DFT results

Hf$_x$Zr$_{1-x}$Se$_2$ (x = 0.63) in P$\bar{3}$m1, random solid solution / hybrid DFT (HSE06) / calculated VBM–CBM gap 1.06 eV
InN$_{1-x}$P$_x$ (x = 0.033) in P6$_3$mc, random solid solution / hybrid DFT (HSE06) / calculated VBM–CBM gap 0.61 eV
GeNiSr$_2$ in R3m / r2SCAN+rVV10 / calculated VBM–CBM gap 0.00 eV
Te(O$_{1-x}$S$_x$)$_2$ (x = 0.375) in P4$_1$2$_1$2, random solid solution / hybrid DFT (HSE06) (remark: The cell didn't keep the structure that is given, since its atoms moved up to 1.7 Å from their sites and it was strained by 5%, so its values are those of a distorted form) / calculated VBM–CBM gap 2.28 eV
Ag$_x$Cu$_{1-x}$GaO$_2$ (x = 0.1) in R$\bar{3}$m, random solid solution / hybrid DFT (HSE06) / calculated VBM–CBM gap 2.37 eV
In$_x$La$_{1-x}$P (x = 0.964) in F$\bar{4}$3m, random solid solution / hybrid DFT (HSE06) / calculated VBM–CBM gap 1.48 eV
Hf$_x$Zr$_{1-x}$SiO$_4$ (x = 0.625) in I4$_1$/amd, random solid solution / hybrid DFT (HSE06) / calculated VBM–CBM gap 6.61 eV
O$_4$VW in Cmmm / DFT (r2SCAN) / calculated VBM–CBM gap 0.00 eV